Calculations on the KCO2(010) surface (space group Pbam) (11.1 Å thick film) with PBEsol yield a theoretical band-gap energy of 0.00 eV.
With HSE06, we obtain for a freestanding sheet of ordered GaSe0.5S0.5 an E_vac − E_CBM of 3.59 eV.
With r2SCAN, we obtain for a phosphorus substitutional on nitrogen (site 3 of 4) in Ti3Hf4N7 (space group R-3m) (dopant: P, 14.3%) an average DOS within approximately ±0.4 eV of the Fermi level of 0.373 states/eV per atom.
Calculations on Hf3ZrS8 (space group P2/m) with PET-MAD-S 1.6+D3(BJ) (machine-learned potential) yield a mean atomic volume of 22.4 Å3/atom.